Q: What does harmonic transition-state theory on optB88-vdW//rev-vdW-DF2 give for the reaction chd* → cyclo[CH2CHCHCHCHCH]* + H* on Mo(110) precovered with 10.7 H per nm² (1.12 nm² cell, chd: 1,3-cyclohexadiene) (remark: the same calculation in rev-vdW-DF2 missed its lab check on clean surfaces' barriers; any barrier to entering the layer is left out; may be too fast, as any rise to the separated fragments isn't counted)?
A: The log10 of the reactive sticking probability at 300 °C, assuming no blocking by the layer is 0.0.

Q: What does harmonic transition-state theory on r2SCAN+rVV10//rev-vdW-DF2 give for the surface reaction HCOOH(ad) → COOH(ad) + H(ad) on ethylbenzene-modified Ru(0001) (1.3 molecules nm⁻²) (1.59 nm² cell, PhEt: ethylbenzene) (remark: the same calculation in rev-vdW-DF2 missed its lab check on clean surfaces' barriers; any barrier to entering the layer is left out)?
A: The log10 of the reactive sticking probability at 300 °C, assuming no blocking by the layer is 0.0.

Q: What does harmonic transition-state theory on RPBE//rev-vdW-DF2 give for the elementary step C2H2_ad → 2 CH_ad on Rh(111) with an I precoverage of 4.0 × 10¹⁴ atoms/cm² (1.01 nm² cell) (remark: any barrier to entering the layer is left out; only an estimate, as no saddle converged)?
A: The log10 of the reactive sticking probability at 300 °C, assuming no blocking by the layer is 0.0.